Computed values

Within HSE12s, a neutral N vacancy in Ti3ZnN2 (P63/mmc) (48-atom cell) is found to have a density of electronic states g(E) within roughly 0.4 eV on either side of the Fermi level of 0.418 states/eV per atom. CaPdCd (Pnma) was studied in r²SCAN+D3(BJ), where its density of electronic states g(E) within roughly 0.4 eV on either side of the Fermi level equals 0.400 states/eV per atom.